Simulation summary

- H_i near the interface of Al$_{0.5}$Ga$_{0.5}$N grown pseudomorphically on GaN(0001), 2.4 Å into the Al0.5Ga0.5N from interface 1, the Ga face, (0001), of GaN against Al0.5Ga0.5N, bonded to 1 N at charge +1, bonded to 1 Al + 2 Ga at charge -1: HSE06 (remark: one site in one model; this method missed its lab check) Fermi contact coupling of 1H at the atom carrying the most spin, charge state 0 1191.2 MHz